Computed values

crystal  space group  system  functional  remark  A$_{iso}$(⁶⁹Ga) [MHz]  anisotropic part (A∥ − a$_{iso}$)/2 of the ⁶⁹Ga hyperfine interaction [MHz]
β-Ga2O3  C2/m  Sr on Ga's site, charge +2, spin 3/2, on the Ga site with 6 O at a mean 2.00 Å, about Cs symmetry, nucleus: Ga with 4 O at 1.81 to 1.88 Å, 1.88 Å from the atom with the most spin, mean of 2 alike  HSE06  a lower, rearranged state exists; a state with opposed spins is lower; the ground state is unsure; the isotropic part lacks core polarization  -20.0  0.49
ZB gallium(III) arsenide  -  Mg$_{Ga}$–Vac$_{As}$, charge +1, spin 1/2, about C3v symmetry, nucleus: Ga with 4 As at 2.46 to 2.48 Å, 3.82 Å from the atom with the most spin, mean of 6 alike  r²SCAN on HSE06 geometries  this charge is never the stable one; not fully relaxed; the isotropic part lacks core polarization; in a test radical the isotropic part was over 25% off the all-electron value  34.0  2.03
hexagonal gallium(III) nitride  -  Fe$_{Ga}$–P$_{N}$, charge -1, spin 2, about Cs symmetry, nucleus: Ga with 4 N at 1.90 to 1.96 Å, 3.22 Å from the atom with the most spin, mean of 2 alike  PBEsol on HSE06 geometries  the isotropic part lacks core polarization  14.2  0.85
3C-gallium(III) phosphide  -  Hf$_{Ga}$ defect, charge -1, spin 1, about C3v symmetry, nucleus: Ga with 4 P at 2.34 to 2.37 Å, 3.91 Å from the atom with the most spin, mean of 3 alike  PBEsol on HSE06 geometries  the isotropic part lacks core polarization  127  0.95
MgO (magnesia)  Fm$\bar{3}$m, No. 225  Ga$_{Mg}$–Sc$_{Mg}$, charge +1, spin 1/2, about C2v symmetry, nucleus: Ga with 4 O at 2.02 to 2.17 Å, part of the defect and with the most spin  r²SCAN on HSE06 geometries  this charge is never the stable one; the isotropic part lacks core polarization; in a test radical the isotropic part was over 25% off the all-electron value  7556  21.6
InGaZnO$_4$ (indium gallium zinc oxide)  P2/m, No. 10  N$_{O}$–N$_{O}$, Ga and Zn ordered in rows, charge +1, spin 1/2, on the O site with 2 Ga and 2 Zn at a mean 1.99 Å and the O site with 2 Ga and 2 Zn at a mean 1.99 Å, about C2h symmetry, nucleus: Ga with 3 O at 1.80 to 1.87 Å and 1 N at 1.85 Å, 1.85 Å from the atom with the most spin, mean of 2 alike  PBEsol on HSE06 geometries  the isotropic part lacks core polarization  -51.7  2.11
baddeleyite (zirconium oxide)  -  Cl$_{O}$–Ga$_{Zr}$, charge +1, spin 1/2, on the O site with 3 Zr at a mean 2.09 Å, about C1 symmetry, nucleus: Ga with 4 O at 1.89 to 2.07 Å and 1 Cl at 2.34 Å, part of the defect, 2.57 Å from the atom with the most spin  HSE06  this charge is never the stable one; the isotropic part lacks core polarization  -28.2  0.70
bixbyite indium sesquioxide  -  Ga$_{In}$–Mg$_{In}$, charge 0, spin 1/2, on the In site with 6 O at a mean 2.18 Å and the In site with 6 O at a mean 2.19 Å, about C1 symmetry, nucleus: Ga with 6 O at 2.00 to 2.15 Å, part of the defect, 2.15 Å from the atom with the most spin  DD-PBE0 on HSE06 geometries  a lower, rearranged state exists; the isotropic part lacks core polarization  -44.9  -0.62